Computed values

the transition state of the gas-phase protolysis InCp + N2H4 → In(NH2NH) + CpH (singlet path) was studied in ωB97X-D3(BJ), where its In-C distance (breaking bond) equals 2.92 Å, its In-C Mayer bond order (breaking bond) equals 0.39, its H-N distance (breaking bond) equals 1.50 Å, its H-N Mayer bond order (breaking bond) equals 0.27, its In-N distance (forming bond) equals 2.20 Å and its In-N Mayer bond order (forming bond) equals 0.62.
Within ωB97X-D3(BJ), the transition state of the gas-phase ligand exchange In(CH3)3 + SnCl4 → In(CH3)2Cl + Sn(CH3)Cl3 (singlet path) is found to have a In-C distance (breaking bond) of 2.22 Å, a In-C Mayer bond order (breaking bond) of 0.77, a Sn-Cl distance (breaking bond) of 2.34 Å, a Sn-Cl Mayer bond order (breaking bond) of 0.84, a In-Cl distance (forming bond) of 2.74 Å and a In-Cl Mayer bond order (forming bond) of 0.24.